DFT results

Q: What does r2SCAN on r2SCAN+rVV10 geometries give for a surface Ru atom (bonded to 2 H and 9 Ru, and to 2 C of the adsorbate; 0.3 Å above the adsorbate-free surface's top heavy atom) beside intact adsorbed 3-hexyne on Ru(0001) surface with a monolayer of hydrogen adsorbed at fcc hollow sites (coverage 0.99 per nm²) (remark: at best metastable, as a reacted form is lower; a bond of the surface opens)?
A: The Bader charge of Ru (ground state) is 0.24 e and the Bader charge of Ru (with the core hole, counting its charge) is -0.08 e.